## MgSe6Sn5 (C2/m, no. 12)
HSE06 results
energy of formation: -0.54 eV per atom

## C16H14IN3O2 (P1, no. 1)
rVV10 results
remark: doubtful: the cell isn't fully relaxed
energy of formation: -0.12 eV per atom